DFT results

| crystal | space group | system | method | remark | result |
|---|---|---|---|---|---|
| ThRhAl | P-62m | (10-10) surface, 6.1 Å film | r2SCAN | - | ⟨d_NN⟩ 2.683 Å; vertical distance between the film's topmost and bottommost nuclei 4.868 Å; minimum distance between any two atoms 2.549 Å |
| trigonal MgZnSe2 | P3m1 | Ga_Mg center, dopant: Ga, 11.1% | PBE | doubtful | net spin magnetisation per cell 0.250 μ_B; maximum site-projected spin moment 0.051 μ_B |
| tetragonal germanium (Ge) | I4/mmm | (101)-oriented surface, 10.3-Å-thick slab passivated with hydrogen | r2SCAN | - | E_vac − E_VBM 4.48 eV |
| W2MoS6 | - | neutral W vacancy (site 1 of 2) in a sheet, 27-atom cell | LDA | doubtful: the moment doesn't fit the electron count, so bands are partly filled on this k-mesh | net spin magnetisation per cell 1.843 μ_B; maximum site-projected spin moment 0.148 μ_B |
| ZrGeTe4 | Cmc21 | neutral Zr vacancy, 36-atom cell, from the pure elements | r2SCAN | - | formation energy 5.36 eV |
| monoclinic Ga2AlAs3 | P2_1 | V_Al⁰ center, 24 atoms per supercell, pure elements as reference | r2SCAN | - | formation energy 4.11 eV |
| tetragonal Hf2ZrCN2 | I4/mmm | - | PBE | - | cell volume per atom 12.2 Å³ per atom |
| monoclinic SnGe2Si3N8 | Pm | In_Si center (site 3 of 3), dopant: In, 11.1% | B3LYP | doubtful | net spin magnetisation per cell 1 μ_B |